Simulation summary

optB88-vdW gives the (10-10) surface of Au5CuSn6 in P-3m1 (3.8 Å film) (remark: doubtful: it includes the strain energy of another functional's geometry) a specific surface energy of 0.7 J m-2.
DFT (PBEsol) predicts that the (11-20) surface of In4AlP4As in R3m (6.2 Å film) has an average nearest-neighbor distance ⟨d_NN⟩ of 2.484 angstrom, a distance between the top and bottom atomic planes of the slab of 4.872 angstrom and a minimum distance between any two atoms of 2.321 angstrom.